Computed values

ZrSr₂O₄ (Pbam), Tb(Sr) defect | r²SCAN with HSE06 band edges (remark: further charges may be stable) | emission bandwidth at room temperature for hole capture by a center of charge 0: 0.65 eV
YAG (Y3Al5O12) (Ia-3d), La on Al's site, site 16a at 0 0 0 | DD-RSH-CAM | FWHM at room temperature of the luminescence from electron capture by a centre of charge +1: 0.87 eV